DFT results

compound  space group  system  functional  remark  result  observed
Ga2GeSe  I-42d  -  HSEsol  -  E_form -0.34 eV atom⁻¹  -
Ba2ZnO3  C2/c  -  the Bethe-Salpeter equation for an X-ray absorption spectrum (on r²SCAN's bands)  at one of O's 4 sites  BSE-calculated cross-section σ at the first peak of the oxygen K-edge NEXAFS spectrum 1.75 Mb  -
Ti3P-type Ta3Si  -  -  r2SCAN meta-GGA  -  E_form -0.48 eV atom⁻¹  formation enthalpy = -154 kJ/mol (298 K)
CaMn2SnO6  R3  -  r²SCAN+U  -  mass density 5.21 g/cm³; E_hull (compound itself excluded from the hull) 58 meV per atom  -
Cd4O3(OH)2  P-3m1  -  r²SCAN+D4  without LO-TO splitting  top zone-centre optical mode 3779 cm-1  -
ZnSnAsP  I212121  -  r²SCAN+rVV10  -  E_form -0.25 eV atom⁻¹  -
Co2Si3(10-10) slab  P63/mmc  without spin polarization  r2SCAN meta-GGA  -  E_vac − EF 4.94 eV  -
Dy2O2(SO4)  C2/c  -  r²SCAN+rVV10  -  mass density 7.23 g/cm³; E_hull (compound itself excluded from the hull) -86 meV per atom  -
CeThN2  R-3m  -  r2SCAN meta-GGA  -  mass density 9.73 g/cm³; E_hull (compound itself excluded from the hull) 0 meV per atom; cohesive energy (E_coh) 6.61 eV atom⁻¹; total density of states (TDOS) at EF 0.54 per eV per atom  -
joséite-B (Bi4Te2S)  -  -  r²SCAN+D4, with independent particles  -  248 nm k value of the film 2.36; film RI at 248 nm 0.80  -
AgCdGaTe3(5 1 -2) slab  Cm  -  r²SCAN+rVV10  -  specific surface energy 0.38 J/m2  -
Hf2CoIn  Fm-3m  -  r2SCAN meta-GGA  only rough, in a semimetal  second-largest principal plasma energy ħω_p as a fraction of the largest 1  -
hexagonal YGaO3  P63cm  -  r2SCAN meta-GGA  -  average volume per atom 12.3 Å³/atom  -
Ba3MgTa2O9  P-3m1  -  HSE06 hybrid DFT  -  high-frequency dielectric constant 4.06; frequency of the lowest-lying optic mode at the zone centre 97 cm-1; top of the phonon spectrum at Γ with the LO–TO correction applied 828 cm-1  -
B19 WIr(0 1 1) slab  Pmma  -  r2SCAN meta-GGA  -  specific surface energy 3.08 J/m2  -
Sr3ZnTa2O9  P-3m1  -  r2SCAN meta-GGA  -  calculated electronic band gap 3.89 eV  -
ZnIn2SnP4  I-4  -  r2SCAN meta-GGA  without LO-TO splitting  top zone-centre optical mode 351 cm-1  -
alpha-Pt2Si(1 1 2) slab  -  -  r2SCAN meta-GGA  -  specific surface energy 1.52 J/m2  -
Cd2ZnTe2Se  Cmc21  -  HSE06 hybrid DFT  -  calculated minimum direct energy gap 1.75 eV  -
Gd2Ni2O5  P4/mmm  -  r²SCAN+U  -  calculated minimum direct energy gap 1.71 eV  -
Sc3Se2S2(3 1 -1) slab  C2/m  -  r²SCAN+rVV10  -  specific surface energy 0.65 J/m2  -
Sc4Sb3Se  Cmmm  -  r²SCAN, for the best-conducting or the mean polarisation  above a zero of ε1 at 0.80 eV that is too damped to count  lowest plasmon energy ħω_p (highest-conductivity or averaged polarization) 16.10 eV  -
La4Sn2I3  P-3m1  -  vdW-DF-cx  -  magnetic moment per atom 0.00 μ_B/atom  -
Mn3O4  I41/amd  -  r²SCAN+U  -  noncollinear stabilization energy relative to the most stable collinear configuration 0.0 meV per magnetic atom; noncollinear stabilization energy with the crystal structure held fixed 0.0 meV per magnetic atom; noncoplanar stabilization energy relative to the most stable coplanar or collinear spin configuration 0.0 meV per magnetic atom; energy gain ΔE of the lowest spin order identified, collinear or noncollinear, vs. the candidate's own order 0.0 meV per magnetic atom; resultant moment per magnetic site with spin orientations relaxed 0.00 Bohr magnetons; net magnetization μ₀M with unconstrained spin directions 0.00 T  -